Simulation summary

formula  symmetry  system  method  result
Ta6W  R-3  -  r2SCAN+rVV10  compression modulus 221 GPa
Zr11Sn  P6_3/mmc  spin-paired calculation  r²SCAN  ρ 6.71 g/cm³; E_coh per atom 5.60 eV/atom; DOS at E_F 0.759 per eV per atom
Ca2Zn6Ge3(10-10) surface  P-62m  -  r²SCAN  E_vac − E_F 3.38 eV
DyPt2In  P63/mmc  -  r2SCAN+rVV10  elongation ratio of the Wulff shape 1; Wulff shape flatness 1.08; proportion of the equilibrium particle surface occupied by the dominant facet type 29 %; Wulff-averaged surface energy 1.58 J m-2; energy of formation of a 5 nm nanocrystal -0.846 eV/atom; sphericity Ψ of the equilibrium particle shape 0.97
Y2Te4O11  C2/c  -  r²SCAN  E_form -2.00 eV/atom
CaMgP2Se6  R3  -  HSE06+D3  computed direct band gap 3.08 eV; computed band gap in the presence of spin-orbit coupling 3.03 eV; ρ 4.17 g/cm³; signed distance to the hull of all other phases (positive above) 36 meV per atom
BeSnSb2  I-42d  -  r2SCAN+rVV10  elongation ratio of the Wulff shape 1; Wulff shape flatness 1.03; Wulff-averaged surface energy 0.82 J m-2; energy of formation of a 5 nm nanocrystal 0.151 eV/atom; sphericity Ψ of the equilibrium particle shape 0.97
Ti4SiN3  P63/mmc  (10-10) surface  RPBE  energy of hydrogen adsorption with the revised Perdew–Burke–Ernzerhof (RPBE) functional -0.08 eV
BiAl2Se4  P4/nnc  -  HSE06  computed energy gap 3.02 eV
SrAg2Si2  I4/mmm  -  r²SCAN  modulus of rigidity (G) 47 GPa; Young modulus 117 GPa
Mg3Al2Se6  R3  -  HSE06  computed energy gap 3.16 eV
Sr4Nb4O11N  P4/m  spin-paired calculation  r²SCAN  ρ 5.79 g/cm³; E_coh per atom 6.42 eV/atom; DOS at E_F 0.234 per eV per atom